Simulation summary

When atomic N adsorbed on Co(0001), with a full layer of H in fcc hollows (coverage 1.19 per nm²) is calculated with r2SCAN+rVV10 (remark: at best metastable, as a reacted form is lower in r2SCAN+rVV10), the shortest interfacial N-Co bond, adsorbate N to substrate Co is 1.77 Å.